Calculated properties

| Compound | Symmetry | Method | Result |
|---|---|---|---|
| SnGe3S2Se6 | Pm | r2SCAN+D3(BJ) | mean Sn–neighbor distance (6 nearest neighbors) 2.638 Å; mean Ge–neighbor distance (6 nearest neighbors) 2.534 Å |
| LiSnBr3 | P21/m | DFT-r2SCAN | mean Sn–neighbor distance (6 nearest neighbors) 3.009 Å |
| SnPt3S4Se2Te2 | P1 | r2SCAN+D3(BJ) | mean Sn–neighbor distance (6 nearest neighbors) 2.668 Å |
| Sn4GeSe6 | C2/m | DFT-r2SCAN | mean Sn–neighbor distance (6 nearest neighbors) 2.905 Å; mean Ge–neighbor distance (6 nearest neighbors) 2.833 Å |